DFT results

a metal-ferroelectric-metal stack of (001)-oriented P4mm PbTiO3 and Cu(001) electrodes at zero bias (TiO2-terminated, 17 cation planes, fcc-Cu electrodes strained to the film, abrupt single domain) was studied in PBEsol with a finer k-mesh on r2SCAN+rVV10 geometries (remark: the same calculation in r2SCAN+rVV10 missed its lab check; the electrode is strained by up to 8.7%; carriers spilled into the film in r2SCAN+rVV10, so barriers and fields reflect a pinned band edge, not the interface; includes any change in the interface's bonding), where its change in the electron barrier on polarization switching (pointing away from the electrode minus toward it) equals 0.87 eV.
Within PBEsol with a finer k-mesh on r2SCAN+rVV10 geometries, a ferroelectric Pca2_1 HfO2(001) film sandwiched between Ti-terminated TiN(111) electrodes under short-circuit conditions (8 cation planes thick, rock-salt TiN strained to fit the film, abrupt single-domain model, polarization counted from cubic fluorite, with 1/2 O removed and 1/2 F added for each outermost cation at its top interface, at the top electrode) (remark: the same calculation in r2SCAN+rVV10 missed its lab check; includes any change in the interface's bonding) is found to have a change in the electron barrier on polarization switching (pointing away from the electrode minus toward it) of 0.27 eV.
(0001)-oriented wurtzite AlN between shorted (001)-oriented palladium electrodes (monodomain ferroelectric 8 cation layers thick, fcc Pd constrained to its in-plane lattice, abrupt interfaces) was studied in RPBE on r2SCAN+rVV10 geometries (remark: the same calculation in r2SCAN+rVV10 missed its lab check; includes any change in the interface's bonding), where its change in the electron barrier on polarization switching (pointing away from the electrode minus toward it) equals 0.45 eV.
Within PBEsol with a finer k-mesh on r2SCAN+rVV10 geometries, the short-circuited Ru(0001)/Pca2_1-Hf0.5Zr0.5O2(111)/Ru(0001) heterostructure (6 cation planes thick, ordered alloy, hcp Ru strained to fit the film, single domain, polarization counted from cubic fluorite, with Ga in place of all the outermost cations and 1/2 O removed for each outermost cation at its top interface, at the top electrode) (remark: the same calculation in r2SCAN+rVV10 missed its lab check; an interface reacted; includes any change in the interface's bonding) is found to have a change in the electron barrier on polarization switching (pointing away from the electrode minus toward it) of -0.47 eV.
Within PBEsol on r2SCAN+rVV10 geometries, a short-circuited Ir(111)/Hf0.5Zr0.5O2(111)/Ir(111) capacitor with the film in the ferroelectric Pca2_1 phase (6 cation planes thick, ordered alloy, fcc Ir strained to fit the film, abrupt single-domain model, polarization counted from cubic fluorite, with 1/2 N added for each outermost cation at its top interface, at the top electrode) (remark: the same calculation in r2SCAN+rVV10 missed its lab check; includes any change in the interface's bonding) is found to have a change in the electron barrier on polarization switching (pointing away from the electrode minus toward it) of 0.48 eV.
a short-circuited Pt(111)/Hf0.5Zr0.5O2(111)/Pt(111) capacitor with the film in the ferroelectric Pca2_1 phase (6 cation planes thick, ordered alloy, fcc Pt strained to fit the film, abrupt single-domain model, polarization counted from cubic fluorite, with Nb in place of all the outermost cations and 1/2 O added for each outermost cation at its top interface, at the top electrode) was studied in RPBE on r2SCAN+rVV10 geometries (remark: the same calculation in r2SCAN+rVV10 missed its lab check; an electrode reconstructed; rough, as the potential in the film isn't linear; includes any change in the interface's bonding), where its change in the electron barrier on polarization switching (pointing away from the electrode minus toward it) equals 0.02 eV.
Within spin-polarized r2SCAN+rVV10 on geometries relaxed without spin, a shorted capacitor of tetragonal (P4mm) PbZr0.5Ti0.5O3 (001) between Cr(001) electrodes (16 cation planes thick, ending in (Zr,Ti)O2 below and PbO above, ordered alloy, bcc Cr strained to fit the film, abrupt single-domain model, at the bottom electrode) (remark: the same calculation in r2SCAN+rVV10 missed its lab check; sensitive to spin; carriers spilled into the film in r2SCAN+rVV10, so barriers and fields reflect a pinned band edge, not the interface; electrons in the film probably pin an interface's barrier; includes any change in the interface's bonding) is found to have a change in the electron barrier on polarization switching (pointing away from the electrode minus toward it) of 0.72 eV.
a shorted parallel-plate capacitor made of (0001)-oriented WZ Al0.75Y0.25N and (111)-oriented, hafnium-terminated HfN electrodes (8 cation layers, ordered alloy whose minority cations form zigzag chains, rocksalt HfN pseudomorphic to the film, single ferroelectric domain, abrupt junctions) was studied in PBEsol on r2SCAN+rVV10 geometries (remark: the same calculation in r2SCAN+rVV10 missed its lab check; includes any change in the interface's bonding), where its change in the electron barrier on polarization switching (pointing away from the electrode minus toward it) equals -0.47 eV.